Computed values

## Sc₅MgCoRu in No. 8
r2SCAN, from the Fermi surface results
mean intraband plasma frequency: 1.47 eV

## Nb₅B₈F₂ in No. 71
r2SCAN, from the Fermi surface results
mean intraband plasma frequency: 4.94 eV

## Y2Ir2AlGe3 in Immm
r2SCAN, from the Fermi surface results
mean intraband plasma frequency: 3.28 eV

## LaRh₃B₂ in No. 191
r2SCAN, from the Fermi surface results
mean intraband plasma frequency: 5.08 eV

## Ti₂Nb₃S₂ in No. 139
r2SCAN, from the Fermi surface results
mean intraband plasma frequency: 4.28 eV

## 1H-CaAlSi
r2SCAN+rVV10, from the Fermi surface results
mean intraband plasma frequency: 4.36 eV

## BaPr₄Pt₅ in No. 63
r2SCAN+rVV10, from the Fermi surface results
mean intraband plasma frequency: 3.99 eV

## TiB₁₂ in No. 225
r2SCAN, from the Fermi surface results
mean intraband plasma frequency: 5.70 eV

## Hf₂TiSb in No. 140
r2SCAN, from the Fermi surface results
mean intraband plasma frequency: 2.72 eV

## Pt₃Te₂ in No. 166
r2SCAN, from the Fermi surface results
mean intraband plasma frequency: 5.65 eV

## Sr₂MgSi in No. 129
r2SCAN, from the Fermi surface results
mean intraband plasma frequency: 1.82 eV

## Ba₃Ni₂As₂H₄ in No. 139
r2SCAN, from the Fermi surface results
mean intraband plasma frequency: 3.00 eV

## KLi₄Sb₄ in No. 71
r2SCAN+rVV10, from the Fermi surface results
mean intraband plasma frequency: 5.30 eV

## Y4C2I5 in C2/m
r2SCAN+rVV10, from the Fermi surface results
mean intraband plasma frequency: 1.67 eV

## Nb₄NiP in No. 124
r2SCAN, from the Fermi surface results
mean intraband plasma frequency: 2.95 eV

## ScMn2B4 in Immm
r2SCAN, from the Fermi surface results
mean intraband plasma frequency: 2.90 eV

## Ni₃Bi₂S₂ in No. 12
r2SCAN, from the Fermi surface results
mean intraband plasma frequency: 3.74 eV

## MnFe₂Pd in No. 225
r2SCAN, from the Fermi surface results
mean intraband plasma frequency: 5.82 eV

## K5Pd2As2 in Cmcm
r2SCAN, from the Fermi surface results
mean intraband plasma frequency: 1.50 eV

## Na₂SrPdBi₄ in No. 129
r2SCAN+rVV10, from the Fermi surface results
mean intraband plasma frequency: 6.04 eV

## Mo₃Re in No. 225
r2SCAN, from the Fermi surface results
mean intraband plasma frequency: 8.56 eV

## MnRh₃P in No. 129
r2SCAN, from the Fermi surface results
mean intraband plasma frequency: 3.60 eV

## Sr2Ag2Te in P-3m1
r2SCAN+rVV10, from the Fermi surface results
mean intraband plasma frequency: 3.41 eV

## Ag2GaAl2 in I4/mmm
r2SCAN+rVV10, from the Fermi surface results
mean intraband plasma frequency: 8.95 eV